DFT results

Formula & Space group & Case & Method & Result \\
\hline
Ba2PtCuN & P4/mmm & - & HSEsol & DOS near EF (about ±0.2 eV) 0.323 states/eV per atom \\
AgCuO2 & C2/m & - & AM05 & DOS near EF (about ±0.2 eV) 0.357 states/eV per atom; mean magnitude of the group velocity on the Fermi surface 2.223 10⁵ m/s \\
Y-Sc-In compound YScIn6 & P4/mmm & - & DFT-HSE06 & DOS near EF (about ±0.2 eV) 0.429 states/eV per atom \\
La-Li-Au-Ag compound LaLiAuAg & R3m & at the lattice parameters of LaPdAuAg & DFT-HSE06 & DOS near EF (about ±0.2 eV) 0.776 states/eV per atom; mean magnitude of the group velocity on the Fermi surface 3.089 10⁵ m/s \\
HfNiGa & I4mm & - & DFT-HSE06 & DOS near EF (about ±0.2 eV) 0.493 states/eV per atom; mean magnitude of the group velocity on the Fermi surface 4.641 10⁵ m/s; VRH shear modulus G 59.10 GPa; Young's modulus (Voigt–Reuss–Hill average) 156.0 GPa; elastic stiffness coefficient c11 198.2 GPa; elastic stiffness coefficient c12 113.0 GPa \\
W2CGe & R3m & - & HSE12 & DOS near EF (about ±0.2 eV) 0.380 states/eV per atom; mean magnitude of the group velocity on the Fermi surface 6.701 10⁵ m/s \\
Nb-Mo-Al-Sn compound Nb3Mo3AlSn & R3 & - & DFT-PBEsol & DOS near EF (about ±0.2 eV) 0.695 states/eV per atom \\
molybdenum hemicarbide & P-3m1 & - & OFR2 & DOS near EF (about ±0.2 eV) 0.497 states/eV per atom; mean magnitude of the group velocity on the Fermi surface 6.125 10⁵ m/s \\
Zr4N3 (zirconium nitride) & Cmmm & at the lattice parameters of Ti4N3 & DFT-r2SCAN & DOS near EF (about ±0.2 eV) 0.355 states/eV per atom \\
Ag-Cu-Al compound Ag2CuAl & P4mm & - & TM & DOS near EF (about ±0.2 eV) 0.253 states/eV per atom; mean magnitude of the group velocity on the Fermi surface 9.358 10⁵ m/s \\
CuAuAgIn & I-4m2 & - & DFT-HSE06 & DOS near EF (about ±0.2 eV) 0.259 states/eV per atom; mean magnitude of the group velocity on the Fermi surface 13.93 10⁵ m/s; VRH shear modulus G 23.10 GPa; Young's modulus (Voigt–Reuss–Hill average) 64.51 GPa; elastic stiffness coefficient c11 114.2 GPa; elastic stiffness coefficient c12 91.16 GPa \\
ε-Ag3Sn & Pmmn & under uniaxial strain of +0.75% in the [010] direction & DFT-PBEsol & DOS near EF (about ±0.2 eV) 0.257 states/eV per atom; energy difference ΔE with respect to the unstrained lattice 0.322 meV per atom; uniaxial stress (tension positive) 0.600 GPa \\